DFT results

| Crystal | Symmetry | Case | Theory | Result |
|---|---|---|---|---|
| CaIr2Zr2 | I4/mmm | (001) facet, sites: 1 | RPA, on RPBE's structures | H adsorption energy (RPA) -0.53 eV |
| C2NbZr | R-3m | (10-14) facet, sites: 1 | RPA, on RPBE's structures | H adsorption energy (RPA) -0.02 eV; RPA adsorption energy of OH -0.38 eV; ΔE_H* − ΔE_OH* at the RPA level 0.36 eV |
| As3CuGe2 | Cc | (001) facet, sites: 1 | RPA, on RPBE's structures | H adsorption energy (RPA) -0.59 eV; RPA adsorption energy of CH3 -0.23 eV; ΔE_H* − ΔE_CH3* at the RPA level -0.36 eV |
| CeMnRuGe2 | I-4m2 | (001) surface | RPA, on RPBE's structures | H adsorption energy (RPA) -0.21 eV |
| DyNiZn | P-62m | (10-10) facet | RPA, on RPBE's structures | H adsorption energy (RPA) -0.72 eV; RPA adsorption energy of CO -2.05 eV; ΔE_H* − ΔE_CO* at the RPA level 1.33 eV |
| Zr4C3O | Cmmm | (201) surface, sites: 1 | RPA, on RPBE's structures | H adsorption energy (RPA) 0.09 eV |
| MnFeB2 | Amm2 | (111) surface, sites: 1 | RPA, on RPBE's structures | H adsorption energy (RPA) -0.21 eV |
| AgCu2Pd2Y | Imm2 | (011) facet | RPA, on RPBE's structures | H adsorption energy (RPA) -0.56 eV; RPA adsorption energy of CO -0.94 eV; ΔE_H* − ΔE_CO* at the RPA level 0.39 eV |
| AlFe3Pt4 | Pmmm | (001) facet | RPA, on RPBE's structures | H adsorption energy (RPA) -0.41 eV |
| Ba2PdGe3 | Fmmm | (111) surface, sites: 1 | RPA, on RPBE's structures | H adsorption energy (RPA) -0.10 eV; N adsorption energy (RPA) 0.16 eV; hydrogen adsorption energy minus nitrogen adsorption energy within the random-phase approximation (RPA) -0.26 eV |
| AlMnPt | P63/mmc | (11-20) facet | RPA, on RPBE's structures | H adsorption energy (RPA) -0.37 eV |
| CaRuSi2 | P21/m | (001) facet, sites: 1 | RPA, on RPBE's structures | H adsorption energy (RPA) -0.22 eV; N adsorption energy (RPA) -0.86 eV; hydrogen adsorption energy minus nitrogen adsorption energy within the random-phase approximation (RPA) 0.64 eV |
| ZrIr | Cmcm | (010) surface, sites: 1 | RPA, on RPBE's structures | H adsorption energy (RPA) -0.84 eV |
| DyIr2Si2 | I4/mmm | (001) facet | RPA, on RPBE's structures | H adsorption energy (RPA) -0.27 eV |
| Mg2WPt9 | P4/mmm | (001) surface | RPA, on RPBE's structures | H adsorption energy (RPA) -0.51 eV; RPA adsorption energy of CO -1.70 eV; ΔE_H* − ΔE_CO* at the RPA level 1.19 eV |
| La3Pd4P4 | Immm | (001) surface, sites: 1 | RPA, on RPBE's structures | H adsorption energy (RPA) -0.53 eV |
| Rh2AlGe2 | P-3m1 | (0001) surface, sites: 1 | RPA, on RPBE's structures | H adsorption energy (RPA) 0.14 eV |
| L10 PtZn | P4/mmm | (101) surface | RPA, on RPBE's structures | H adsorption energy (RPA) -0.42 eV |
| C2HfZr | P4/mmm | (110) facet, sites: 1 | RPA, on RPBE's structures | H adsorption energy (RPA) -0.48 eV |
| BiLaSn | Cmcm | (010) facet, sites: 1 | RPA, on RPBE's structures | H adsorption energy (RPA) -0.08 eV |
| Ba2NiRh | R3m | (0001) facet | RPA, on RPBE's structures | H adsorption energy (RPA) -0.48 eV |
| BN3Zr4 | Pm-3m | (100) facet, sites: 1 | RPA, on RPBE's structures | H adsorption energy (RPA) -0.31 eV |
| D023 MnPd3 | - | (001) facet | RPA, on RPBE's structures | H adsorption energy (RPA) -0.40 eV |
| BeNi2Si | Fm-3m | (110) facet | RPA, on RPBE's structures | H adsorption energy (RPA) -0.48 eV; RPA adsorption energy of CO -0.77 eV; ΔE_H* − ΔE_CO* at the RPA level 0.29 eV |